First-principles data

At the PBE0 level, tetragonal ordered Sc₀.₅In₀.₅N(1 1 0) surface [P4/mmm] (slab thickness = 9.1 Å) shows a calculated smallest direct gap of 2.285 eV.